Calculated properties

r2SCAN+rVV10 gives the (100) surface plane of tetragonal cobalt distannide (CoSn2) [I4/mcm, No. 140] (12.6 Å film) a WF of 4.43 eV. DFT (PBEsol) predicts that the (11-20) surface of Nb2W3Mo4 [P-3m1] (8.9 Å film) has a WF of 4.65 eV. MS-PBEl gives the hexagonal CaSb(10-10) surface [P63/mmc, No. 194] (4.1 Å film) a WF of 2.73 eV. DFT (PBEsol) gives the point defect Cl_Se (next to 3 Ta) in a sheet of TaMoSe4 (1 in 24) a WF of 5.18 eV. hybrid DFT (HSE06) predicts that the tetragonal VW8(100) surface [I4/mmm, No. 139] (4.7 Å film) has a WF of 3.85 eV. DFT (PBEsol) gives the point defect Bi_S (site 1 of 3) in a sheet of ZrSnTeS3 (1 in 18) a WF of 5.10 eV. vdW-DF3-opt1 predicts that the orthorhombic Ti5Co6Ni(001) surface [Immm, No. 71] (17.8 Å film) has a WF of 4.55 eV. DFT (PBEsol) gives the tetragonal V8Cr(100) surface [I4/mmm, No. 139] (13.3 Å film) a WF of 3.90 eV. mTASK gives the (10-11) surface of Pd3Sn4 [R-3m] (11.0 Å film) a WF of 4.13 eV. DFT (r2SCAN) predicts that the tetragonal ScPtPdZn(100) surface [I-4m2, No. 119] (4.1 Å film) has a WF of 3.80 eV. SG4 gives the hexagonal Ti2PdN(11-20) surface [P63/mmc, No. 194] (7.4 Å film) a WF of 3.41 eV. DFT (PBEsol) predicts that the rhombohedral Y4SeS2(10-11) surface [R-3m, No. 166] (16.6 Å film) has a WF of 3.54 eV. DFT (r2SCAN) predicts that the hexagonal MgGa2(0001) surface [P63/mmc, No. 194] (3.4 Å film) has a WF of 4.27 eV. hybrid DFT (HSE06) gives the rhombohedral PtPd2Ge4(11-20) surface [R-3m, No. 166] (5.9 Å film) a WF of 4.69 eV. DFT (PBEsol) gives the rhombohedral Ni3CuAl3(11-20) surface [R3m, No. 160] (6.7 Å film) a WF of 4.37 eV. vdW-DF3-opt2 predicts that the tetragonal ZrW4Mo5(110) surface [P4/mmm, No. 123] (6.7 Å film) has a WF of 4.89 eV. HSE12s predicts that a (100) surface slab of Y2Zn2Al (about 10 Å thick (on the ordered crystal's own axes), with Sc for the outermost Y) has a WF of 3.25 eV. DFT (PBEsol) predicts that the hexagonal Fe2Ge(10-10) surface [P-62m, No. 189] (17.1 Å film) has a WF of 4.76 eV. r2SCAN+SOC predicts that the monoclinic La6GeSe5(010) surface [C2/m, No. 12] (19.3 Å film) has a WF of 2.31 eV. DFT (r2SCAN) predicts that the tetragonal Ir3CuAl4(110) surface [P4/mmm, No. 123] (10.5 Å film) has a WF of 5.04 eV. MGGAC predicts that the cubic TiTaMoRh(110) surface [F-43m, No. 216] (6.6 Å film) has a WF of 4.70 eV. hybrid DFT (HSE06) gives the orthorhombic Ti2VGe6(001) surface [C222, No. 21] (6.7 Å film) a WF of 4.12 eV. DFT (r2SCAN) predicts that the monoclinic Ba5Mg(100) surface [C2/m, No. 12] (13.6 Å film) has a WF of 2.37 eV. DFT (r2SCAN) gives the point defect P_S (site 1 of 2) in a sheet of Zr3S5Te (1 in 20) a WF of 6.35 eV. r2SCAN+SOC gives the (100) surface of Zr3Ga5 [Cmcm] (8.8 Å film) a WF of 3.92 eV. r2SCAN+D4 predicts that the tetragonal Ag8Al(100) surface [I4/mmm, No. 139] (8.5 Å film) has a WF of 4.22 eV. HISS gives the hexagonal WNi2(10-10) surface [P6/mmm, No. 191] (7.0 Å film) a WF of 4.99 eV. DFT (r2SCAN) predicts that the monoclinic Zr3Cr2N5(100) surface [C2/m, No. 12] (13.1 Å film) has a WF of 4.25 eV. r2SCAN+SOC gives the tetragonal BaNiAuP(101) surface [P4/nmm, No. 129] (7.3 Å film) a WF of 3.67 eV. HISS gives the orthorhombic Ni3Sn2Sb(100) surface [Cmcm, No. 63] (5.9 Å film) (remark: doubtful) a WF of 4.55 eV. HISS predicts that a (101) surface slab of V5W4Ru (about 9 Å thick ({510} on the underlying cubic axes)) has a WF of 3.84 eV. DFT (PBEsol) predicts that the (10-10) surface of Y2Rh3Si [P63/mmc] (14.2 Å film) has a WF of 3.31 eV.